First-principles data

| Compound | Space group | Case | Theory | Remark | Result | measured |
|---|---|---|---|---|---|---|
| TlTi₅Se₈(100) surface | C2/m, #12 | Se-terminated, with Ti beneath and, on the other side, Se-terminated, with TlTi beneath | r²SCAN | - | γ_avg 0.58 J/m2; half the trace of the mean surface stress tensor (tensile positive) 0.1 N/m | - |
| VO₃(001) surface | C2/m, #12 | terminated by 2 O, with 2 V beneath, from the bulk band edges | HSE06 | - | ionization potential (IP) 8.69 eV | - |
| Y5Ir3 | P63/mcm | (10-10) surface, ending in Y over Y and Ir | r²SCAN | - | vacuum work function 3.26 eV | - |
| GdY15O24 | C2 | (001) surface, ending in YO2 over O, 2 Y, O, YO2, YO3 and GdY, from the bulk band edges | HSE06 | - | ionization potential (IP) 5.94 eV | - |
| La₂Zr₂O₇ | Fd3̄m, #227 | neutral V_Zr defect, zirconium chemical potential at its upper limit | r²SCAN | - | E_f 15.90 eV | - |
| AlN | P4₂/mnm, #136 | V_Al defect, growth conditions giving the lowest defect formation energy | r2SCAN with HSE06 band edges | - | defect formation enthalpy with the Fermi energy at midgap 6.69 eV | - |
| α-GaN | - | (Hᵢ–Hᵢ) defect complex | r²SCAN | - | pairing energy for Hᵢ⁺ + Hᵢ⁺ -> (Hᵢ-Hᵢ)²⁺ (positive = bound) -0.29 eV; pairing energy for Hᵢ⁻ + Hᵢ⁺ -> (Hᵢ-Hᵢ)⁰ (positive = bound) 1.77 eV | - |
| α-quartz SiO2 | P3221 | C on O's site next to Ga on Si's site | HSE06 | C_O–Ga_Si(+1) has rearranged away from the named sites; C_O–Ga_Si can rearrange into a lower defect | pairing energy for E_F = E_v + E_g/2 (positive = bound) 0.52 eV | - |
| Li₂TaNbO₆ | R3, #146 | Tm_Li defect, position 3a, x/a = 0, y/b = 0, z/c = 0 | HSE06 | further charges may be stable; 4f levels left out | trap level E_t − E_v (2+/+) 4.41 eV; trap depth E_c − E_t (2+/+) 0.74 eV | - |
| CsOH·3H₂O(001) surface | P2₁/c, #14 | CsH-terminated, with O beneath, from the bulk band edges | HSE06 | - | ionization potential (IP) 6.19 eV | - |
| MgZnSeS | R3m, #160 | V_Se defect | HSE06 | - | trap level E_t − E_v (2+/0) 1.76 eV; trap depth E_c − E_t (2+/0) 1.26 eV; trap level E_t − E_v (0/-) 2.86 eV; trap depth E_c − E_t (0/-) 0.16 eV; trap level E_t − E_v (-/2-) 2.93 eV; trap depth E_c − E_t (-/2-) 0.10 eV | - |
| RbYS₂ | R3̄m, #166 | Rb_Y defect | HSE06 | further charges may be stable | trap level E_t − E_v (-/2-) 0.64 eV; trap depth E_c − E_t (-/2-) 2.63 eV | - |
| Sr₂Cu(AsO₄)₂(310) surface | C2/m, #12 | terminated by 3 O, with O beneath | r²SCAN | - | offset of the empty surface band minimum below the bulk CBM 0.66 eV; mean in-plane tensile surface stress 1.0 N/m | - |
| PbFCl-type PrOCl | P4/nmm, #129 | - | r²SCAN | - | heat of formation -3.36 eV/atom | formation enthalpy = -1014 kJ/mol (298 K) |
| Ag₃(NO₃)₂(N₃) | Cmc2₁, #36 | (110) slab, Ag-terminated, with O beneath, from the bulk band edges | r²SCAN | - | ionization potential (IP) 5.84 eV | - |
| SrRu2SiP | I4mm | (101) surface, ending in Si over Ru | r²SCAN | - | vacuum work function 4.58 eV | - |
| rock-salt MgO | - | (Li_Mg–N_O) defect complex | r²SCAN | - | trap level E_t − E_v (3+/0) 0.26 eV; trap level E_t − E_v (0/-) 1.03 eV; trap level E_t − E_v (-/2-) 2.70 eV | - |
| Gd₂GeO₅(001) surface | Pnma, #62 | O-terminated, with Gd beneath, from the bulk band edges | HSE06 | - | E_vac − E_CBM 1.24 eV | - |
| AgNb3O8 | Ibam | F on O's site, site 8j at 0.01 0.17 0 | r2SCAN with HSE06 band edges | further charges may be stable | N_unpaired (q = +1) 0.00; N_unpaired (q = 0) 1 | - |
| BaSi7N10 | Pc | K on Ba's site | HSE06 | further charges may be stable | trap level E_t − E_v (0/-) 0.66 eV; trap depth E_c − E_t (0/-) 4.61 eV | - |
| Mo2GaC MAX phase | P63/mmc | neutral C vacancy, C-rich | r²SCAN | - | E_f 0.18 eV | - |
| CuMg₂AlSe₄ | I4̄2m, #121 | Be_Al defect | HSE06 | - | trap level E_t − E_v (0/-) 0.45 eV; trap depth E_c − E_t (0/-) 2.27 eV | - |
| CsSnSe3 | P-1 | I on Se's site, site 2i at 0.34 0.21 0.95 | r2SCAN+rVV10 with HSE06 band edges | - | N_unpaired (q = +1) 0.00; N_unpaired (q = 0) 1; N_unpaired (q = -1) 0.00 | - |
| BaMg2Ti2O7 | Imm2 | (110) surface, ending in half a plane of O over Ba, from the bulk band edges | HSE06 | - | E_vac − E_CBM 0.93 eV | - |